Computed values

At the HSE06 level, the (100) surface plane of Nb1 Si1 Y1 (I4/mmm) (3.9 Å thick film) shows an electronic DOS in a window of about ±0.2 eV centered on the Fermi energy of 1.157 states/eV per atom.

At the LDA level, the (10-10) surface of Ti6SnSb2 (P-62m) (6.2 Å film) shows an electronic DOS in a window of about ±0.2 eV centered on the Fermi energy of 1.771 states/eV per atom.

At the MS0 level, the (100) surface plane of Co2 Cu5 (Immm) (4.9 Å thick film) (remark: doubtful) shows an electronic DOS in a window of about ±0.2 eV centered on the Fermi energy of 0.364 states/eV per atom and a DOS spin polarization near E_F of 1.69 %.

According to SOGGA, the (101) surface plane of Cr2 Ga4 Sc1 (I4/mmm) (7.8 Å thick film) (remark: doubtful) has an electronic DOS in a window of about ±0.2 eV centered on the Fermi energy of 0.691 states/eV per atom, a DOS spin polarization near E_F of -12.47 % and a largest single-site spin moment (m_max) of 2.508 Bohr magnetons.

At the vdW-DF3-opt1 level, the (100) surface plane of Rh1 Si2 Ti2 (P4/mbm) (12.2 Å thick film) shows an electronic DOS in a window of about ±0.2 eV centered on the Fermi energy of 0.599 states/eV per atom.

According to r2SCAN, the (100) surface plane of Ca1 Co1 Ir1 Si2 (I4̄m2) (7.9 Å thick film) has an electronic DOS in a window of about ±0.2 eV centered on the Fermi energy of 0.489 states/eV per atom.

According to r2SCAN+rVV10, Mn1 Rh1 Se4 (P2/m) has an electronic DOS in a window of about ±0.2 eV centered on the Fermi energy of 0.444 states/eV per atom, a DOS spin polarization near E_F of 5.51 % and a largest single-site spin moment (m_max) of 3.344 Bohr magnetons.

At the LDA level, a (110) film of Ru2Rh2NiAl5 (about 8 Å thick) shows an electronic DOS in a window of about ±0.2 eV centered on the Fermi energy of 0.537 states/eV per atom.